Simulation summary

## methylated amorphous SiO2 (a model of SiOCH), with 2.8 Si-CH3 and 1.4 OH per nm², carrying the product of O-H* + Mo(C6H6)2 → O-Mo(C6H6)(C6H6·H)*, reaction Mo(C6H6)(C6H6·H)* + H2 → Mo(C6H6·H)(H2)* + C6H6 (with the co-reactant's H-H bond parted), lateral cell area 1.45 nm², under 10 Pa of gas
transition-state theory on HSE06-D3(BJ)//r²SCAN+rVV10 results
remark: not checked against measurements; a lower path may exist; one patch of a glass that a learned potential made; the adsorbed product is no minimum; the slab may have a lower form
log10 of the net turnover frequency in s⁻¹ at 150 °C, neglecting competing reactions: -6.2
log10 of the net turnover frequency in s⁻¹ at 250 °C, neglecting competing reactions: -4.3
log10 of the net turnover frequency in s⁻¹ at 350 °C, neglecting competing reactions: -3.0
log10 of the net turnover frequency in s⁻¹ at 450 °C, neglecting competing reactions: -2.1

## bare W(110), reaction HfI4 → HfI3* + I* at a full inhibitor layer of aniline (bound by aniline → C6H6N* + ½ H2; 2.7 per nm²), less one molecule per cell,, 1.48 nm² cell, gas at 10 Pa
transition-state theory on r²SCAN+rVV10 results
remark: not checked against measurements; other bonds change too; with estimated vibrations
log10 of the net turnover frequency in s⁻¹ at 150 °C, neglecting competing reactions: 3.8
log10 of the net turnover frequency in s⁻¹ at 250 °C, neglecting competing reactions: 3.9
log10 of the net turnover frequency in s⁻¹ at 350 °C, neglecting competing reactions: 3.9

## amorphous HfO2 with 6.7 OH per nm², reaction O-[C3H7Cl2Si]* + HfCl4 → O-HfCl3* + [C3H7Cl2Si]Cl* at a full inhibitor layer of trichloro(propyl)silane (bound by Si(nPr)Cl3 + H* → SiC3H7Cl2* + HCl; 2.5 per nm²), less one molecule per cell,, 1.19 nm² cell, gas at 10 Pa
transition-state theory on HSE06-D3(BJ)//r²SCAN+rVV10 results
remark: not checked against measurements; an unconfirmed saddle; one patch of a glass that a learned potential made; the product can fall back, so it assumes a further step that takes 1 s; with estimated vibrations
log10 of the net turnover frequency in s⁻¹ at 150 °C, neglecting competing reactions: -16.5
log10 of the net turnover frequency in s⁻¹ at 250 °C, neglecting competing reactions: -13.3
log10 of the net turnover frequency in s⁻¹ at 350 °C, neglecting competing reactions: -11.2

## (2×2)-O/Ru(0001) with 1/4 ML of O at hcp sites, reaction HfCl4 → HfCl3* + Cl* at a full inhibitor layer of butanethiol (bound by BuSH → C4H9S* + ½ H2; 5.7 per nm²), less one molecule per cell,, lateral cell area 1.76 nm², under 10 Pa of gas
transition-state theory on r²SCAN+rVV10 results
remark: not checked against measurements; from a constrained structure, not a true saddle; the inhibitors move aside, over an unknown barrier; the product can fall back, so it assumes a further step that takes 1 s; the reference layer relaxed to a lower form; the top may be a constrained point on the way into the layer; with estimated vibrations
log10 of the net turnover frequency in s⁻¹ at 150 °C, neglecting competing reactions: -5.5
log10 of the net turnover frequency in s⁻¹ at 250 °C, neglecting competing reactions: -5.6
log10 of the net turnover frequency in s⁻¹ at 350 °C, neglecting competing reactions: -6.7

## clean (100)-oriented TiN surface, reaction C6H5S* + H2 → PhSH + H* at a full inhibitor layer of benzenethiol (bound by PhSH → C6H5S* + ½ H2; 2.8 per nm²), lateral cell area 1.78 nm², under 10 Pa of gas
transition-state theory on rev-vdW-DF2//r²SCAN+rVV10 results
remark: r2SCAN+rVV10 missed its lab check on layers' densities and losses; other bonds change too; the loss may only thin the layer
log10 of the net turnover frequency in s⁻¹ at 150 °C, neglecting competing reactions: -16.3
log10 of the net turnover frequency in s⁻¹ at 250 °C, neglecting competing reactions: -11.6
log10 of the net turnover frequency in s⁻¹ at 350 °C, neglecting competing reactions: -8.5
log10 of the net turnover frequency in s⁻¹ at 450 °C, neglecting competing reactions: -6.3

## clean Cu(111), reaction AlHMe2 → AlMe2* + H* (AlHMe2 = hydridodimethylaluminium) at a full inhibitor layer of aniline (bound by aniline → C6H6N* + ½ H2; 5.4 per nm²), less one molecule per cell,, lateral cell area 1.48 nm², under 10 Pa of gas
transition-state theory on optB88-vdW//r²SCAN+rVV10 results
remark: not checked against measurements; assumes that the H is carried off; with estimated vibrations
log10 of the net turnover frequency in s⁻¹ at 150 °C, neglecting competing reactions: 4.5
log10 of the net turnover frequency in s⁻¹ at 250 °C, neglecting competing reactions: 4.5
log10 of the net turnover frequency in s⁻¹ at 350 °C, neglecting competing reactions: 4.4

## wurtzite CoO(0001) with 5.7 bridging OH per nm² (a model of cobalt's native oxide), reaction MoO2Cl2 → MoO2Cl* + Cl* at a full inhibitor layer of acetylacetone (enol) (bound by Hacac + OH* → C5H7O2* + H2O; 2.8 per nm²), 1.40 nm² cell, gas at 10 Pa
transition-state theory on HSE06-D3(BJ)//r²SCAN+rVV10 results
remark: not checked against measurements; a lower path may exist; from a constrained structure, not a true saddle; its electronic state is in doubt; the product can fall back, so it assumes a further step that takes 1 s; the top may be a constrained point on the way into the layer; with estimated vibrations
log10 of the net turnover frequency in s⁻¹ at 250 °C, neglecting competing reactions: -10.0
log10 of the net turnover frequency in s⁻¹ at 400 °C, neglecting competing reactions: -4.8
log10 of the net turnover frequency in s⁻¹ at 550 °C, neglecting competing reactions: -1.4

## β-Si3N4(0001) surface with 6.0 Cl atoms and 6.0 NH groups per nm², reaction N-H* + RuO4 → N-RuO3(OH)*, lateral cell area 1.50 nm², under 10 Pa of gas
transition-state theory on r²SCAN+rVV10 results
remark: this method missed its lab check on sticking probabilities; the product can fall back, so it assumes a further step that takes 1 s; with estimated vibrations
log10 of the net turnover frequency in s⁻¹ at 150 °C, neglecting competing reactions: -44.2
log10 of the net turnover frequency in s⁻¹ at 250 °C, neglecting competing reactions: -38.1
log10 of the net turnover frequency in s⁻¹ at 350 °C, neglecting competing reactions: -33.9
log10 of the net turnover frequency in s⁻¹ at 450 °C, neglecting competing reactions: -30.8

## bare Pt(111), reaction C5H7O2* + H2 → Hacac + H* at a full inhibitor layer of acetylacetone (enol) (bound by Hacac → C5H7O2* + ½ H2; 2.4 per nm²), 1.67 nm² cell, gas at 10 Pa
transition-state theory on rev-vdW-DF2//r²SCAN+rVV10 results
remark: r2SCAN+rVV10 missed its lab check on layers' densities and losses; the loss may only thin the layer; the saddle may be that of another motion
log10 of the net turnover frequency in s⁻¹ at 150 °C, neglecting competing reactions: -1.0
log10 of the net turnover frequency in s⁻¹ at 250 °C, neglecting competing reactions: -0.1
log10 of the net turnover frequency in s⁻¹ at 350 °C, neglecting competing reactions: 0.5
log10 of the net turnover frequency in s⁻¹ at 450 °C, neglecting competing reactions: 0.9